Formula, System, Method, Remark, E/atom above the bulk metal [eV], Average energy per atom needed to remove all atoms of the cluster from the surface to vacuum as free atoms [eV]
W_2/CH3–Si(111) (one CH3 on each top-layer Si atom), "lowest-energy geometry found, no chemical reaction with the support", r²SCAN+rVV10, this method missed its lab check, 6.19, 2.17